* NbW4V5 (#123), fixed NbW4Mo5 cell: PET-OMat-S (machine-learned potential) bulk modulus 170 GPa
* Li3NbS2Se2 (#35): PET-OMat-S (machine-learned potential) lowest optical phonon at the zone centre (negative if imaginary) 61.99 cm⁻¹
* CrPt4 (#2), -2.4% isotropic strain within the (100) plane: MGGAC magnetic moment 0.00 μB per atom
* NiCu5Al4 (#156): DFT-HSE06 formation energy 0.00 eV per atom
* XA-type Fe2CoSi, +1% isotropic strain within the (001) plane: PET-OMat-S (machine-learned potential) energy relative to the unstrained cell 1.908 meV/atom, mean in-plane stress, positive in tension 2.749 GPa
* Ca2CoNi3 (#12): PET-OMat-S (machine-learned potential) shear modulus (Hill average) 39.50 GPa, Young's modulus (Hill average) 103.3 GPa, highest zone-centre vibration of the computed cell 258.1 cm⁻¹, Poisson's ratio (Hill average) 0.308, longitudinal speed of sound in a polycrystal 5.011 km/s, transverse speed of sound in a polycrystal 2.641 km/s
* MgVN2 (#194): DFT-r2SCAN density 4.710 g/cm³, mean distance to the nearest neighbour 2.070 Å, lattice constant a 2.865 Å, lattice constant c 10.24 Å, mean distance from the V site to its 6 nearest neighbours 2.048 Å
* Ta8SeS3 (I4mm), at 12 GPa: BEEF-vdW density of states within about 0.4 eV of the Fermi level 0.497 states/eV per atom
* CoS (I4/m): DFT-HSE06 computed band gap 0.00 eV
* ZrIrNiSn (#160): DFT-PBEsol lattice constant a 4.524 Å, lattice constant c 11.04 Å, density 11.73 g/cm³, mean distance to the nearest neighbour 2.703 Å, longest distance from Zr to its first shell of neighbours 3.197 Å
* copper niobium selenide (#121): DFT-PBEsol shear modulus (Hill average) 11.64 GPa, Young's modulus (Hill average) 33.22 GPa, elastic constant C11 88.02 GPa, elastic constant C12 73.23 GPa, elastic constant C13 68.08 GPa
* PdCd (Pm-3m), on the lattice of PdIn: PBEsol+SOC density of states within about 0.2 eV of the Fermi level 0.417 states/eV per atom
* C9H11ClN2O (#2), 2 GPa: optB86b-vdW computed smallest direct gap 2.700 eV
* CsKS (#62): DFT-r2SCAN formation energy -1.27 eV per atom
* anatase-type stannic oxide (#141): optB88-vdW hole mass (harmonic mean over directions) 4.685 m_e
* VNi2Ge (#139): PET-OMat-S (machine-learned potential) (remark: without LO-TO splitting) highest zone-center phonon 282 cm⁻¹